Crystal  Symmetry  Functional  Result
rhombohedral InTeS$_2$  R$\bar{3}$m  r2SCAN+rVV10  indium 5s occupation number per atom 0.9; occupied In 5s band center relative to the Fermi level -7.36 eV; indium 5p occupation number per atom 1.6; tellurium 5s occupation number per atom 2.0; occupied Te 5s band center relative to the Fermi level -11.03 eV; tellurium 5p occupation number per atom 3.8
triclinic RbFe$_2$SnBr$_8$  P1  r2SCAN+U+rVV10  rubidium 4p occupation number per atom 6.0; normalized first moment of the occupied Rb 4p projected density of states about the VBM -9.75 eV; iron 3d occupation number per atom 6.1; normalized first moment of the occupied Fe 3d projected density of states about the VBM -4.80 eV; tin 5s occupation number per atom 1.9; normalized first moment of the occupied Sn 5s projected density of states about the VBM -4.99 eV